Simulation summary

At the DFT (r2SCAN) level, the (0001) surface of LiFe6Ge5 (R-3m) shows a surface energy per unit area of 1.33 J m⁻².

According to DFT (r2SCAN), CaNi2Ge2 (No. 139) has an incompressibility of 97 GPa.

According to DFT (r2SCAN), SrZn2N2 (No. 164) has an incompressibility of 122 GPa.

According to spin-polarised G₀W₀@HSE06, MgFeTi4O10 (Amm2) has an energy of the lowest unoccupied d state relative to the CBM (G0W0 on HSE06) of 0.00 eV.

According to DFT (r2SCAN), cubic perovskite RbPbCl3 (Pm-3m) has a magnetic moment of 0.00 μB per atom.

At the vdW-DF3-opt2 level, Sn2Te3 (No. 166) shows a magnetic moment of 0.00 μB per atom.

According to diffusion Monte Carlo on cohesion (with LDA's fixed nodes), Na6BaI8 (No. 225) has a DMC cohesive energy of 2.94 eV atom⁻¹.

According to DFT (r2SCAN), chalcopyrite cadmium tin diphosphide has a highest hole effective mass in any crystal direction of 0.46 m_0, a separation ΔE between the top valence band and the next lower band at the hole band edge of 0.12 eV, a minimum VB1–VB2 splitting over states near the VBM of 0.05 eV and an energy separation between the VBM and the opposite-spin valence band edge of 0.00 eV.

At the DFT (r2SCAN) level, SrAgSF (P4/nmm) shows an incompressibility of 65 GPa.

According to PET-OMat corrected by r2SCAN+U, Co2P5O16 (No. 13) has a max(α_a, α_b, α_c) − min(α_a, α_b, α_c) for 300–1200 K (MD, DFT-corrected potential) of 11.5 ×10⁻⁶ K⁻¹ and an unsigned secant linear expansion coefficient α from 300 K to 1200 K of 10.7 ×10⁻⁶ K⁻¹.

According to DFT (r2SCAN), the (101) surface of LaCoSb2 (P4/nmm) has a surface energy per unit area of 0.79 J m⁻².

According to hybrid DFT (HSE06), Ag4(SO4)Te (No. 198) has a calculated direct band gap of 1.89 eV.

At the r2SCAN+U+rVV10 level, Mn5(TeO3)4Cl2 (No. 14) shows a shear modulus of elasticity of 23 GPa and a modulus of elasticity in tension of 58 GPa.

According to DFT-PBEsol, Li4RuH5 (I4/m) has a density of 2.85 g cm⁻³, an energy relative to competing phases of 5 meV per atom and a total DOS at the Fermi energy of 0.11 per eV per atom.

At the DFT (r2SCAN) level, a (111)-oriented ReCo2 surface (No. 227) shows a surface energy per unit area of 3.05 J m⁻².

At the PBEsol+DMFT at 600 K with a fixed double counting level, Nb2Cr2C3 (No. 12) shows a DMFT magnetic-ion character of the band-edge states (lesser of the two edge values, 0 if there is no gap or a broad band defines it) of 0.00 % and a mean persistent Cr moment (DMFT) of 0.34 μB.

At the DFT (r2SCAN) level, TaRu5Si4 (P4/mmm) shows a magnetic moment of 0.00 μB per atom.

According to r2SCAN+DMFT at 600 K with a fixed double counting, paramagnetic, Ta5Ge3 (I4/mcm) has a calculated paramagnetic-phase band gap from dynamical mean-field theory of 0.0 eV, a m*/m_band (DMFT) of 1.06, a Sommerfeld coefficient γ per formula unit from DMFT of 7.3 mJ/(mol K²), a maximum DMFT instantaneous local moment √⟨m_z²⟩ of 1.66 μB and a largest long-lived local moment along one axis in paramagnetic DMFT of 0.04 μB. When it is measured, the band gap is 0 eV (α, metallic, no gap).

According to DFT (r2SCAN), Li2HgGeSe4 (I-42m) has an incompressibility of 37 GPa.

At the hybrid DFT (HSE06) level, CaSi7N10 (Pc) shows a calculated direct band gap of 5.23 eV, a density of 2.94 g cm⁻³ and an energy relative to competing phases of 52 meV per atom.

According to AFQMC on cohesion (against r2SCAN), CdSb2O6 (No. 162) has an auxiliary-field quantum Monte Carlo correction to the cohesive energy of -0.03 eV atom⁻¹.

According to DFT (HSE06), Cs2Cu3NiF10 (No. 2) has an energy gap E_g of the HSE06 starting point for one-shot GW of 4.23 eV.

According to DFT (r2SCAN), a (20-21)-oriented SrAs2O6 surface (No. 162) has a surface energy per unit area of 0.86 J m⁻².

According to DFT (r2SCAN), AgGe (I4/mmm) has a formation energy of 0.43 eV atom⁻¹.

At the DFT (r2SCAN) level, CuGaSeS (No. 24) shows a shear modulus of elasticity of 35 GPa and a modulus of elasticity in tension of 92 GPa.

At the DFT (r2SCAN) level, SrZn2 (Imma) shows a density of 5.18 g cm⁻³, an energy relative to competing phases of -11 meV per atom, an atomization energy per atom of 1.83 eV atom⁻¹ and a total DOS at the Fermi energy of 0.52 per eV per atom.

At the PBEsol+DMFT at 600 K with a fixed double counting level, MnFe3Si4 (No. 146) shows a DMFT magnetic-ion character of the band-edge states (lesser of the two edge values, 0 if there is no gap or a broad band defines it) of 0.00 %.

According to DFT (r2SCAN), Dy6CoTe2 (No. 38) (nonmagnetic calculation) has a formation energy of -0.74 eV atom⁻¹.

At the r2SCAN+rVV10 level, molybdenum sulfoselenide (No. 164) shows a volume per atom of 19.5 Å³ per atom.

At the r2SCAN+rVV10 level, Mg2Al2S5 (No. 164) shows an incompressibility of 47 GPa.

At the DFT (r2SCAN) level, a (10-2)-oriented double perovskite NaLa2RuO6 surface shows a surface energy per unit area of 1.06 J m⁻².

According to DFT (r2SCAN), HoMoB4 (No. 55) has a volume per atom of 10.5 Å³ per atom.